[SCAN+rVV10] Ta2Nb, (10-10) film, ≈12-Å-thick layer, film plane {211} in the underlying cubic frame, outermost Ta exchanged for Zr: density of states within about 0.2 eV of the Fermi level = 1.321 states/eV per atom
[r2SCAN] VMo3Ga2C2 (space group P3m1), (11-20) surface, 7.5 Å film: density of states within about 0.2 eV of the Fermi level = 0.666 states/eV per atom
[HISS] (110)-oriented Ag5Cu surface (space group P4/mmm), 8.1 Å slab (remark: doubtful): density of states within about 0.2 eV of the Fermi level = 0.233 states/eV per atom
[OFR2] Sc3Ru2Al (space group P4/mmm): density of states within about 0.2 eV of the Fermi level = 0.494 states/eV per atom